Simulation summary

PBEsol gives a single Mo adatom supported on a MoS₂ monolayer sheet (no chemical reaction with the support) (remark: the same calculation in r2SCAN+rVV10 missed its lab check) an energy gain on adsorption of an isolated atom, E(slab) + E(free atom) − E(adatom/slab) of 1.98 eV. PBEsol gives rutile-structured TiO₂ with Ti-site co-substitution of 1 Al and 1 Ta per 8-f.u. supercell ((110) film, biaxial strain ε = -2%, minimum-energy configuration among those sampled, Cm space group, ideal rutile coordinates with a ≤ b) (remark: the same calculation in r2SCAN+rVV10 missed its lab check; for one orientation of the dopants; the cell is polar, so this may be a frozen ferroelectric's response; r2SCAN+rVV10 missed a lab check of how strain shifts anatase's soft mode; undoped rutile TiO2 comes out much too soft) a frequency of the a-polarised soft phonon of 60 1/cm, a frequency of the soft mode polarized along b of 60 1/cm, a soft-mode frequency ωs in the c direction of 216 1/cm, a proportion of the ionic dielectric response along a arising from the soft phonon of 0.26, a soft-mode fraction of the ionic dielectric constant along b of 0.26 and a Δε_soft/ε_ion along c of 0.32. RPBE gives a single Mo adatom on a 1-ML pseudomorphic Rh overlayer on Ru(0001) (remark: the same calculation in r2SCAN+rVV10 missed its lab check on metal adatoms; the added element's arrangement is assumed) an Ead, free-atom reference (negative for exothermic adsorption) of -4.117 eV. ωB97M-V//PBE0-D3(BJ) gives the gas-phase reaction WCp2H2 + HF → WCpH2F + CpH (remark: not checked against measurements; the barrier from the reactants' complex may be much higher) an enthalpy of activation at 298 K (one step, relative to separated reactants) of 157.1 kJ mol⁻¹, a single-step activation free energy from separated reactants at 298 K and 1 bar of 197 kJ mol⁻¹, a single-step activation free energy from separated reactants at 500 K and 1 bar of 225 kJ mol⁻¹ and a single-step activation free energy from separated reactants at 700 K and 1 bar of 253 kJ mol⁻¹. transition-state theory on HSE06-D3(BJ)//r2SCAN+rVV10 predicts that the reaction Mo(cht)(CO)3 → Mo(cht)(CO)2* + CO (Mo(cht)(CO)3 = tricarbonyl(cycloheptatriene)molybdenum) at a full inhibitor layer of trimethoxy(propyl)silane (bound by Si(nPr)(OMe)3 + H* → SiC5H13O2* + CH4O; 2.8 per nm²), less one molecule per cell, on amorphous SiO₂ with 4.1 OH/nm² (surface cell area 1.45 nm², p = 10 Pa) (remark: not checked against measurements; from a constrained structure, not a true saddle; one patch of a glass that a learned potential made; the slab has a lower form; with estimated vibrations) has a log10 of the net turnover frequency in s⁻¹ at 150 °C, neglecting competing reactions of -8.8, a log10 of the net turnover frequency in s⁻¹ at 250 °C, neglecting competing reactions of -7.4 and a log10 of the net turnover frequency in s⁻¹ at 350 °C, neglecting competing reactions of -6.4. rev-vdW-DF2 gives solid In(iPr-guan)3 (molecular crystal, space group P-1, 2 formula units per primitive cell) (remark: this method missed its lab check on differences between like compounds; this functional's sublimation energies depend on the pseudopotentials) an E_sub (no ZPE or thermal corrections) of 151.6 kJ mol⁻¹, a molar enthalpy of sublimation at T = 298 K of 148.0 kJ mol⁻¹, a cohesive energy of the crystal relative to unrelaxed molecules of 160.6 kJ mol⁻¹ and a molecular relaxation energy (gas-phase minimum minus isolated molecule at its crystal geometry) of -9.0 kJ mol⁻¹. DD-r2SCAN predicts that an Au interstitial (Auᵢ) in 4H-CSi (ground-state structure at each charge state q) (remark: not checked against measurements) has a lowest diagonal component of the elastic dipole tensor in its principal axes, for charge state -1 and a Fermi level at the valence band edge (positive if it swells the crystal) of 25.1 eV, an intermediate principal double-force moment of the defect (elastic dipole, positive = expansive), charge -1, Fermi level at the top of the valence band of 25.9 eV and a largest principal value of the elastic dipole tensor in charge state -1 with the Fermi level at the VBM (positive for lattice expansion) of 41.7 eV. r2SCAN-D4//ωB97X-D3(BJ) predicts that the gas-phase dissociative electron attachment e⁻ + GeMe3Br → GeMe2Br⁻ + CH3 (remark: not checked against measurements) has a thermodynamic threshold energy at 0 K of 1.10 eV.